Computed values

| Crystal | Space group | Method | Excess enthalpy over a mechanical mixture of Cm Ga₄AlSb₅ and Cm In₄AlSb₅ [meV atom⁻¹] |
|---|---|---|---|
| In₃GaAlSb₅ | Pm | r²SCAN | 7.628 |